Calculations on interstitial Zn in amorphous SiOCN containing 11% H (charge state q = +2, lowest-energy site per supercell, averaged over supercells) with r2SCAN (remark: the glass is a bond-switching model) yield a Bader charge of Zn of 1.27 e and a net spin moment of 0.0 μB.
With r2SCAN on r2SCAN+rVV10 geometries, we obtain for a surface Zn atom (bonded to 2 F and O, and to C of the adsorbate; 1.2 Å below the adsorbate-free surface's top heavy atom) beside reacted AlMe2Cl (split into C2H6Al (on F, O and Zn) and Cl (on Zn)) on ZnO(101̄0) (wurtzite), fluorinated, 11.9 F per square nanometre (θ = 0.75 nm⁻²) (remark: the surface is metastable, as it has a lower form; other products may be lower) a Bader charge of Zn (ground state) of 1.34 e and a Bader charge of Zn (with the core hole, counting its charge) of 1.91 e.
With r2SCAN, we obtain for Zn migration by the interstitial mechanism in Ta4N3 (I4/mmm) (vacancy-ordered rock-salt structure) a Bader charge of Zn (in the lowest state) of -1.09 e, a magnetic moment of Zn (in the lowest state) of 0 μB, a relaxation volume (in the lowest state) of 12.7 Å³ and a shortest Zn-Ta distance (in the lowest state) of 2.33 Å.
Calculations on an extra Zn atom in amorphous Ir45Ta55 (relaxed from the largest voids, mean over sites) with r2SCAN (remark: a learned potential made the glass) yield a Bader charge of Zn (at the easiest hop's saddle) of -0.16 e, a Bader volume of Zn (at the easiest hop's saddle) of 12.9 Å³, a magnetic moment of Zn (at the easiest hop's saddle) of 0 μB and a distance from Zn to its nearest atom (at the easiest hop's saddle) of 2.42 Å.
Calculations on a Zn substitutional on Zr (ZnZr) in cubic zirconium monocarbide (No. 225) with r2SCAN yield a Bader charge of Zn of 0.95 e, a magnetic moment of Zn of 0 μB, a relaxation volume of -1.5 Å³ and a shortest Zn-C distance of 2.41 Å.
With r2SCAN, we obtain for an extra Zn atom in amorphous Ti42Si8N50 (relaxed from the largest voids, mean over sites) (remark: a learned potential made the glass) a Bader charge of Zn (at rest) of 0.52 e, a Bader volume of Zn (at rest) of 14.0 Å³, a magnetic moment of Zn (at rest) of 0 μB and a distance from Zn to its nearest atom (at rest) of 2.07 Å.
Calculations on the complex formed by a vacant S site and a Cl substitutional on S (VS–ClS) in zinc-blende ZnS (in the q = +1 charge state) with r2SCAN yield a Bader charge of Zn (one atom 4.2 Å from the defect's centre) of 0.97 e, a Bader charge of Zn (one atom 4.5 Å from the defect's centre) of 0.88 e, a Bader charge of S (mean over 2 atoms 4.9 Å from the defect's centre) of -0.93 e and a Bader charge of S (one atom 5.1 Å from the defect's centre) of -0.93 e.
With r2SCAN, we obtain for Zn_Zr in a-ZrB₂ (mean of the per-site values) (remark: a learned potential made the glass) a Bader charge of Zn of 0.28 e, a Bader volume of Zn of 13.7 Å³, a magnetic moment of Zn of 0 μB and a distance from Zn to its nearest atom of 2.24 Å.
With r2SCAN on r2SCAN+rVV10 geometries, we obtain for a Zn atom (bonded to 4 O of the surface) of the adsorbed product of the step O-H* + O-ZnEt* → (O)2Zn* + C2H6 (earlier: ZnEt2 binds at O-H and loses Et as C2H6) on hydroxylated β-Ga₂O₃(010) surface with 5.8 terminal and 5.8 bridging OH groups per nm² (θ = 0.73 nm⁻²) (remark: the product may have lower forms) a Bader charge of Zn (ground state) of 1.32 e, a Bader charge of Zn (with the core hole, counting its charge) of 1.93 e and an adsorbate's gain of Bader electrons with the core hole (which overstates the charge transfer) of 0.39.